First-principles data

According to harmonic transition-state theory on optB88-vdW//rev-vdW-DF2, the reaction AlI3* → AlI2* + I* on Al/Ni-terminated NiAl(110) precovered with 3.0 (EtCp) per nm² (1.64 nm² cell) (remark: the same calculation in rev-vdW-DF2 missed its lab check on clean surfaces' barriers; the saddle has no imaginary mode on a rigid slab; any barrier to entering the layer is left out; may be too fast, as any rise to the separated fragments isn't counted) has a log10 γ (reaction probability per gas-phase collision with the surface, no blocking by the layer, 300 °C) of -0.7.
According to DD-RSH-CAM, interstitial Pt in zircon-type hafnium(IV) silicate has a d_min(Pt–Si), q = -4 of 2.32 Å.
At the optB88-vdW//rev-vdW-DF2 level, Al(dmap)(CH3) adsorbed on Al-terminated Ni2Al3(10-11) (dmap: 1-dimethylamino-2-propoxide) (remark: the same calculation in rev-vdW-DF2 missed its lab check) shows a formation energy relative to Al(s), CH4(g), H2O(g), NH3(g) and H2(g) of 1.68 eV.
According to HSE06 hybrid DFT, Ca replacing Ti in tetragonal lead(II) titanate (space group P4mm) (with the pure elements as reservoirs) (remark: a hybrid suits this metal reservoir poorly; not checked against measurements) has a midgap formation energy of 2.78 eV, a defect charge state q (E_F at midgap) of -2 e, a defect formation energy at the valence band maximum (q = 0) of 5.26 eV and a defect formation energy at the valence band maximum (q = -2) of 5.89 eV.